Computed values

r²SCAN+U gives tetragonal Mg3MnO4 in I4/mmm a maximum local moment m_max of 4.16 Bohr magnetons, a magnetization of 0.00 T and an energy advantage of parallel spin alignment over the best alternative arrangement of -48 meV per magnetic atom.

r2SCAN gives Zr4FeZn3 in Im-3m a magnetic moment per atom of 0.00 μ_B/atom.

HSE06+D3 predicts that cubic silicon(IV) fluoride in I-43m has a magnetic moment per atom of 0.00 μ_B/atom.

HSE06 gives monoclinic MnGa31Sb24As8 in Cm a calculated energy gap of 0.00 eV.